{"compound": "monoclinic H2OSn2", "space_group": "C2/m, monoclinic", "method": "r2SCAN+rVV10", "average H-site bond length (2 nearest neighbors) [Å]": 2.010}